{"compound": "Al0.75Sc0.25N (wurtzite), O content 6.25% of anion sites, compensating cation vacancies 2.08% of cation sites", "system": "(0001) epitaxial film, biaxial strain of -3%, alloy modelled by one Al35Sc12N45O3 SQS, spatially uniform P reversal passing through hexagonal BN-like layers", "method": "r²SCAN+rVV10", "switched charge density along c divided by two (P_s) [μC cm⁻²]": 129.1, "mean distance moved by the anions relative to the cations [Å]": 1.232, "path-averaged effective charge of an anion [e]": -2.84}
{"compound": "wurtzite-type GaN with gadolinium substituted on 33.3% of the cation sites", "system": "(0001) epitaxial film, biaxial strain of +2%, alloy modelled by one Ga32Gd16N48 SQS, spatially uniform P reversal passing through hexagonal BN-like layers", "method": "r²SCAN+rVV10", "switched charge density along c divided by two (P_s) [μC cm⁻²]": 97.7, "mean distance moved by the anions relative to the cations [Å]": 1.083, "path-averaged effective charge of an anion [e]": -3.08}